HSE06 predicts that perovskite scandium chromite has a calculated bandgap energy of 4.34 eV.

HSE06 gives monoclinic CsGaTiGeO6 (C2, #5) a calculated bandgap energy of 5.69 eV.

HSE06 gives monoclinic sodium yttrium bromide (Na3YBr6) (P21/c, #14) a calculated bandgap energy of 5.54 eV.

In experiments on Al0.5In0.5N (alloy, wurtzite, P63mc), the optical gap is 2.56 eV (film, sputtered on sapphire, degenerate n-type 10^20-10^21 cm-3, Burstein-Moss shifted). DD-RSH-CAM with spin-orbit coupling gives tetragonal InAlN2 (I-42d, #122) a calculated bandgap energy of 2.94 eV.

HSE06 predicts that cubic LiScRuTe (F-43m, #216) has a calculated bandgap energy of 0.66 eV.

When Fe2O3 (α, corundum type, R-3c) is measured, the band gap is 2.1 eV. HSE06 gives monoclinic iron sesquioxide (Fe2O3) (C2/m, #12) a calculated bandgap energy of 3.31 eV.

HSE06 gives rhombohedral Sc2Ti3O9 (R-3c, #167) a calculated bandgap energy of 2.53 eV.

HSE06 predicts that triclinic BiGe7O15F (P1, #1) has a calculated bandgap energy of 4.84 eV.